## Sc₂PAs (space group P4/mmm, no. 123), Se_As, site fraction 1/8
DFT-PBEsol results
mean density of states in a window of roughly ±0.4 eV centred on EF: 0.164 states/eV per atom